Task: estimate the ωB97X-D3(BJ) result for the transition state of the gas-phase reaction Ru(EtCp)(dmpd) + Si(OH)(NH2)3 → Ru(OSi(NH2)3)(dmpd) + EtCpH (singlet path; second reactant: a molecular model of a silanol on nitride; surface modeled: silicon nitride; EtCpH: 1-ethylcyclopentadiene, dmpd: 2,4-dimethylpentadienyl) (remark: another of the model's groups binds in the highest saddle, which may lie too low).
Answer: r(Ru–C) for the bond being broken 2.43 Å, order of the breaking ruthenium-carbon bond from Mayer analysis 0.80, r(H–O) for the bond being broken 1.23 Å, order of the breaking hydrogen-oxygen bond from Mayer analysis 0.40, r_Ru–O (forming bond) 2.19 Å and Mayer bond index for the forming Ru-O bond 0.37

Task: estimate the ωB97X-D3(BJ) result for the product complex of the gas-phase ligand exchange Ru(CH3)Cp(CO)2 + AlH3 → RuHCp(CO)2 + AlH2(CH3) (singlet).
Answer: Ru-C internuclear distance for the bond broken in going from reactants to products 4.02 Å, Mayer bond order of the Ru–C bond broken in the reaction 0.00, Al-H internuclear distance for the bond broken in going from reactants to products 1.94 Å, Mayer bond order of the Al–H bond broken in the reaction 0.20, r(Ru–H) for the bond made in the reaction 1.61 Å and Ru-H Mayer bond order (bond formed by the reaction) 0.68

Q: What does ωB97X-D3(BJ) give for the gas-phase ligand exchange Ru(dmpd)2 + AlH3 → RuH(dmpd) + AlH2(dmpd) (dmpd: 2,4-dimethylpentadienyl)?
A: The length of the reacting Ru–C bond in the first reactant is 2.15 Å, the Mayer bond order (MBO) of the reactive Ru–C bond in the first reactant is 2.79, the Ru Hirshfeld charge (first reactant) is 0.38 e, the internuclear distance of the reacting Al–H bond in the second reactant is 1.59 Å, the Mayer bond order of the reacting Al-H bond in the second reactant is 0.95 and the Hirshfeld charge on Al in the second reactant is 0.49 e.

Task: estimate the ωB97X-D3(BJ) result for the reactant complex of the gas-phase ligand exchange Ru(CH3)Cp(CO)2 + AlH3 → RuHCp(CO)2 + AlH2(CH3) (multiplicity: singlet).
Answer: Ru-C internuclear distance for the bond broken in going from reactants to products 2.13 Å, Mayer bond order of the Ru–C bond broken in the reaction 0.88, Al-H internuclear distance for the bond broken in going from reactants to products 1.59 Å, Mayer bond order of the Al–H bond broken in the reaction 0.95, r(Ru–H) for the bond made in the reaction 3.69 Å and Ru-H Mayer bond order (bond formed by the reaction) 0.00